[r2SCAN+rVV10] fluorine-covered α-cristobalite SiO2(101) at 4.9 F atoms/nm², etch step (*O)SiF3 + ClF3(g) → *OClF2 + SiF4(g) (ClF3 breaking the last Si-O back bond; once the site has reacted with 2 HF), 1.63 nm² slab model (remark: other bonds change too; the saddle may be that of another motion): ZPE correction to the activation energy from the adsorbed state = 0.01 eV, transition-state ZPVE relative to that of the separated reactants = 0.03 eV